First-principles data

We ran r²SCAN on CaOF in C2/m, monoclinic and found that its mean electron effective mass is 1.38 electron masses. When CaReF6 in R-3 is calculated with GGA-PBEsol (remark: without LO-TO splitting), the highest zone-center phonon frequency is 658 cm⁻¹.